{"compound": "Ti5Co", "space_group": "Cmmm", "method": "DFT-HSE06", "theoretical band gap [eV]": 0.00}
{"compound": "Cu2BiScSe4", "space_group": "I-42m", "method": "DFT-HSE06", "atomic volume [Å³/atom]": 26.3}